Computed values

Calculations on trigonal intermetallic RuCo2Ag [P3m1, No. 156] with DFT-r2SCAN yield an a of 2.650 Å, a lattice parameter c of 8.704 Å, a ρ of 10.25 g/cm^3 and a mean NN distance of 2.502 Å. With DFT-HSE06, we obtain for Zn2CdHgS3Se [Amm2] an a of 4.019 Å, a unit-cell edge length b of 8.082 Å, a lattice parameter c of 11.57 Å, a ρ of 5.470 g/cm^3, a mean NN distance of 2.429 Å and a shortest Hg nearest-neighbour distance of 2.566 Å. Calculations on monoclinic calcium magnesium nitride (Ca2MgN2) [C2/m, No. 12] (-0.5% biaxial strain parallel to (001)) with DFT-HSE06 yield an a of 11.42 Å, a unit-cell edge length b of 4.791 Å, a lattice parameter c of 7.411 Å, a ρ of 2.531 g/cm^3, a mean NN distance of 2.165 Å and a shortest Ca nearest-neighbour distance of 2.319 Å. Calculations on tetragonal MgLa2SiO6 [I4/m, No. 87] (-1.2% biaxial strain parallel to (001)) with DFT-r2SCAN yield an a of 5.310 Å, a lattice parameter c of 7.717 Å, a ρ of 6.505 g/cm^3, a mean NN distance of 1.959 Å, a shortest Si nearest-neighbour distance of 1.778 Å and a maximum distance from Si to its first-shell neighbors of 1.809 Å. With DFT-r2SCAN, we obtain for rhombohedral indium lutetium aluminum sulfide (In2LuAlS6) [R3, No. 146] an a of 6.483 Å, a lattice parameter c of 17.55 Å, a ρ of 4.865 g/cm^3, a mean NN distance of 2.481 Å and a mean separation ⟨d⟩ between sulfur and its 4 closest neighbors of 2.601 Å. Calculations on monoclinic ordered Sc0.5Ga0.5N [Cm, No. 8] (+2% strain applied along the [010] axis) with DFT-HSE06 yield an a of 11.31 Å, a unit-cell edge length b of 3.451 Å, a lattice parameter c of 6.029 Å, a ρ of 4.723 g/cm^3, a mean NN distance of 1.984 Å and a shortest Sc nearest-neighbour distance of 2.054 Å. Calculations on AlB2-type vanadium diboride [P6/mmm, No. 191] with DFT-r2SCAN yield an a of 2.985 Å, a lattice parameter c of 3.014 Å, a ρ of 5.180 g/cm^3, a mean NN distance of 1.912 Å, a shortest B nearest-neighbour distance of 1.723 Å and a maximum distance from B to its first-shell neighbors of 1.723 Å. Measurements on VB2 (P6/mmm) find a = 3, c = 3.05 Å (AlB2 type, approximate) and a density of 5.1 g/cm³ (hexagonal, X-ray). Calculations on tetragonal ordered Ba0.5Sr0.5Te [P4/mmm, No. 123] with DFT-r2SCAN yield an a of 4.879 Å, a lattice parameter c of 6.898 Å, a ρ of 4.855 g/cm^3, a mean NN distance of 3.449 Å and a mean separation ⟨d⟩ between strontium and its 6 closest neighbors of 3.450 Å.